a-InGaZnO₄ (low density, 5.53 g/cc), O atom (bonded to 3 In and 1 Zn at 1.91 to 2.52 Å), quenched, defect-free, sample ID 6 | HSE06 on r²SCAN geometries (remark: such values missed their lab check; a learned potential made the glass) | quadrupole coupling C_Q of ¹⁷O: 4.01 MHz